Calculated properties

compound & space group & system & functional & remark & result \\
\hline
MoSi$_{2}$ & No. 139 & decohesion at a (001) layer of interstitial carbon atoms, C11b structure, 2.44 C per nm² or 1 per 4 primitive cells of the plane, neutral cell, cut between atomic planes 1.33 Å apart, with Si outermost on both sides, with C in the crystal before cleaving & r2SCAN & - & Bader charge of C -2.50 e; shortest C-Si distance 1.832 Å; expansion normal to the sheet 0.18 Å \\
clean GaN(10$\bar{1}$0) surface & - & C atom (bonded to 3 H and O) of intact adsorbed MeOH, coverage 1.01 per nm² & r2SCAN on r2SCAN+rVV10 geometries & at best metastable, as a reacted form is lower & Bader charge of C (ground state) 0.38 e; Bader charge of C (with the core hole, counting its charge) -0.64 e; adsorbate's gain of Bader electrons with the core hole (which overstates the charge transfer) 0.20 \\
bare Mo(110) & - & C atom (bonded to 2 H and 2 C) of intact adsorbed CpH, coverage 0.89 per nm² & r2SCAN on r2SCAN+rVV10 geometries & - & Bader charge of C (ground state) 0.05 e; Bader charge of C (with the core hole, counting its charge) -1.08 e; adsorbate's gain of Bader electrons with the core hole (which overstates the charge transfer) 0.65 \\
a-HfO$_{2}$ between two Ti$_{3}$AlC(001) contacts & - & C atom (bonded to 5 Ti at 2.04 to 2.10 Å; 2.1 Å from the defect's centre; 1.9 Å into the electrode from the electrode's outer plane) at a Ti vacancy (in the electrode's outer plane) in a stack & r2SCAN & one small model of the interface; the stack's own moments are left out & Bader charge of C (ground state) -2.08 e \\
bare (0001) β-Si$_{3}$N$_{4}$ & - & C atom (bonded to 2 F and 2 C; C-F 1.33 Å, C-C 1.57 to 1.58 Å; one of 3 alike) of intact adsorbed octafluorocyclobutane, coverage 0.67 per nm² & r2SCAN on r2SCAN+rVV10 geometries & the surface is metastable, as it has a lower form; at best metastable, as a reacted form is lower; less sure, as electrons probably drifted into a level that the hole pulls down & Bader charge of C (with the core hole, counting its charge) 0.43 e; adsorbate's gain of Bader electrons with the core hole (which overstates the charge transfer) 0.12 \\
pristine hexagonal La$_{2}$O$_{3}$(0001) & - & C atom (in C5H7O2; bonded to O and 2 C; one of 2 alike) of reacted acetylacetone (enol) (split into C5H7O2 (on La) and H (on O)), coverage 0.83 per nm² & r2SCAN on r2SCAN+rVV10 geometries & other products may be lower; a little less sure, as it converged slowly & Bader charge of C (with the core hole, counting its charge) -0.37 e; adsorbate's gain of Bader electrons with the core hole (which overstates the charge transfer) 0.21 \\
single C atom inserted into amorphous Ti$_{47}$N$_{33}$O$_{20}$ & - & in one cell, at the highest saddle of the easiest endless path, with nearby atoms N 1.83, Ti 1.95, Ti 1.96, Ti 2.11, Ti 2.13 Å away & r2SCAN & a learned potential made the glass & Bader charge of C -1.21 e; rough partial volume of C 10.9 Å³; largest displacement of a host atom (one of O) 1.38 Å \\
Ru(0001), with a quarter layer of O in hcp hollows (2×2) & - & C atom (in C8H20N2Si; bonded to N and 3 C; C-N 1.47 Å, C-C 1.53 Å) of reacted SiH2(NHtBu)2 (split into C8H20N2Si (on O and Ru) and 2 × H (on Ru)), coverage 0.57 per nm² & r2SCAN on r2SCAN+rVV10 geometries & other products may be lower & Bader charge of C (ground state) 0.46 e; Bader charge of C (with the core hole, counting its charge) -0.67 e; adsorbate's gain of Bader electrons with the core hole (which overstates the charge transfer) 0.36 \\
bare wurtzite ZnO(10-10) & - & C atom (in C4H10N; bonded to 3 H and C; one of 2 alike) of the adsorbed product of the step SiH2(NEt2)2 → SiH2(NEt2)* + NEt2*, coverage 0.75 per nm² & r2SCAN on r2SCAN+rVV10 geometries & the product may have lower forms & Bader charge of C (ground state) 0.02 e; Bader charge of C (with the core hole, counting its charge) -1.09 e; adsorbate's gain of Bader electrons with the core hole (which overstates the charge transfer) 0.17; range of the initial-state C 1s shifts over the like atoms (highest less lowest) 0.30 eV \\
4H-SiC & P63mc & F on C's site next to Ti on Si's site, 4H polytype, charge +3, on the C site with 4 Si at 1.88 to 1.90 Å and the Si site with 4 C at 1.88 to 1.89 Å & r2SCAN & - & Bader charge of C (one atom 3.2 Å from the defect's centre) -2.73 e; Bader charge of C (one atom 3.3 Å from the defect's centre) -2.71 e; Bader charge of Si (one atom 3.3 Å from the defect's centre) 2.74 e; Bader charge of Si (one atom 3.4 Å from the defect's centre) 2.74 e; Bader charge of C (one atom 3.6 Å from the defect's centre) -2.73 e; Bader charge of C (one atom 3.7 Å from the defect's centre) -2.72 e \\
orthorhombic Hf0.5Zr0.5O2 between W(001) electrodes with 6.0 more O per nm² & - & added C atom (bonded to 4 W at 1.92 to 2.17 Å; in the electrode's outer plane that the polarization points towards) at C on O's site (in the electrode's outer plane that the polarization points towards) in a stack & r2SCAN & one small model of the interface; the stack has a lower, rebuilt form; atoms move off their sites & Bader charge of C (ground state) -1.45 e \\
Si(100)-(2×1), with one H on each dimer atom & - & C atom (in C5H7CuO2; bonded to O and 2 C; one of 2 alike) of the adsorbed product of the step Si-H* + Cu(acac)2 → Si-Cu(acac)* + Hacac, coverage 0.85 per nm² & r2SCAN on r2SCAN+rVV10 geometries & the product may have lower forms & Bader charge of C (ground state) 0.77 e \\
AlN(0001), with three F for every four top Al atoms & - & C atom (in C2H5; bonded to 2 H and C, and to Al of the surface) of reacted ZnEt2 (split into C2H5Zn (on F) and C2H5 (on Al)), coverage 1.00 per nm² & r2SCAN on r2SCAN+rVV10 geometries & the slab has an unscreened polarization field; other products may be lower & Bader charge of C (ground state) -0.67 e; Bader charge of C (with the core hole, counting its charge) -1.31 e; adsorbate's gain of Bader electrons with the core hole (which overstates the charge transfer) 0.20 \\
bare Ge(100), with buckled dimers (p(2×2)) & - & C atom (bonded to H and 2 C, and to Ge of the surface) of intact adsorbed pyrrole, coverage 0.78 per nm² & r2SCAN on r2SCAN+rVV10 geometries & - & Bader charge of C (ground state) -0.15 e; Bader charge of C (with the core hole, counting its charge) -1.28 e; adsorbate's gain of Bader electrons with the core hole (which overstates the charge transfer) 0.34 \\
α-cristobalite SiO2(101) with 4.9 single silanols per nm² & - & C atom (bonded to 3 H and C; one of 6 alike) of intact adsorbed Al(iPr)3, coverage 0.61 per nm² & r2SCAN on r2SCAN+rVV10 geometries & - & Bader charge of C (ground state) 0.01 e; Bader charge of C (with the core hole, counting its charge) -1.09 e; adsorbate's gain of Bader electrons with the core hole (which overstates the charge transfer) 0.05; range of the initial-state C 1s shifts over the like atoms (highest less lowest) 0.64 eV \\
zinc-blende AsGa & - & defect pair of a substitutional C impurity at the As site and a substitutional Si impurity at the Ga site, charge 0, atom: C with 1 Si at 1.90 Å and 3 Ga at 2.10 Å, part of the defect & r2SCAN & - & Bader charge of C (ground state) -1.63 e \\
bare monoclinic HfO2(-111) & - & C atom (bonded to 2 O and C, and to O of the surface) of intact adsorbed CF3COOH, coverage 0.76 per nm² & r2SCAN on r2SCAN+rVV10 geometries & at best metastable, as a reacted form is lower; a bond of the surface opens & Bader charge of C (ground state) 1.74 e; Bader charge of C (with the core hole, counting its charge) 0.55 e; adsorbate's gain of Bader electrons with the core hole (which overstates the charge transfer) 0.72 \\
clean cubic TaN(100) in a distorted geometry & - & C atom (bonded to 3 H and C; one of 6 alike) of intact adsorbed SiH2(NHtBu)2, coverage 0.65 per nm² & r2SCAN on r2SCAN+rVV10 geometries & the thin slab distorts; the surface is metastable, as it has a lower form; the hole is probably overscreened in this small cell & Bader charge of C (with the core hole, counting its charge) -1.11 e; adsorbate's gain of Bader electrons with the core hole (which overstates the charge transfer) 0.54 \\
pristine Pd(111) & - & C atom (bonded to O and Mo, and to 2 Pd of the surface) of intact adsorbed Mo(CO)6, coverage 0.95 per nm² & r2SCAN on r2SCAN+rVV10 geometries & at best metastable, as a reacted form is lower & Bader charge of C (ground state) 0.70 e; Bader charge of C (with the core hole, counting its charge) -0.01 e; adsorbate's gain of Bader electrons with the core hole (which overstates the charge transfer) 1.11 \\
(111) face of TiN with a full O adlayer, one-third H-capped, occupying the positions of the missing next N layer & - & C atom (in C2H6Al; bonded to 3 H and Al; C-Al 1.99 Å) of the adsorbed product of the step O-H* + AlMe3 → O-AlMe2* + CH4, coverage 1.08 per nm² & r2SCAN on r2SCAN+rVV10 geometries & an idealized termination; the product may have lower forms & Bader charge of C (ground state) -0.73 e \\
bare Ir(111) & - & C atom (bonded to 3 H and C; one of 3 alike) of intact adsorbed tBuOH, coverage 0.98 per nm² & r2SCAN on r2SCAN+rVV10 geometries & - & Bader charge of C (ground state) 0.01 e; Bader charge of C (with the core hole, counting its charge) -1.12 e; adsorbate's gain of Bader electrons with the core hole (which overstates the charge transfer) 0.30; range of the initial-state C 1s shifts over the like atoms (highest less lowest) 0.25 eV \\
pristine (010) facet of Pnma NiSi (smallest lattice constant b) & - & C atom (in C4H9S; bonded to 2 H, C and S) of reacted BuSH (split into C4H9S (on Si) and H (on Si)), coverage 0.89 per nm² & r2SCAN on r2SCAN+rVV10 geometries & the thin slab distorts; the surface is metastable, as it has a lower form; other products may be lower & Bader charge of C (ground state) -0.12 e; Bader charge of C (with the core hole, counting its charge) -1.07 e; adsorbate's gain of Bader electrons with the core hole (which overstates the charge transfer) 0.57 \\
pristine Ta(110) & - & C atom (in C5H12AlO; bonded to 3 H and C, and to Ta of the surface) of reacted AlMe2(OiPr) (split into C5H12AlO (on Ta) and H (on Ta)), coverage 0.81 per nm² & r2SCAN on r2SCAN+rVV10 geometries & other products may be lower & Bader charge of C (ground state) -0.14 e; Bader charge of C (with the core hole, counting its charge) -1.17 e; adsorbate's gain of Bader electrons with the core hole (which overstates the charge transfer) 0.55 \\
amorphous Ta2O5 with 4.7 OH per nm² & - & C atom (in C6H17HfN2O; bonded to 2 H, N and C; one of 2 alike) of the adsorbed product of the step O-Hf(NEtMe)3* + H2O → O-Hf(NEtMe)2(OH)* + HNEtMe (earlier: Hf(NEtMe)4 binds at O-H and loses NEtMe as HNEtMe), coverage 0.79 per nm² & r2SCAN on r2SCAN+rVV10 geometries & one small patch, and a learned potential made the glass; the surface is metastable, as it has a lower form; the product may have lower forms & Bader charge of C (ground state) 0.46 e; Bader charge of C (with the core hole, counting its charge) -0.73 e; adsorbate's gain of Bader electrons with the core hole (which overstates the charge transfer) 0.10 \\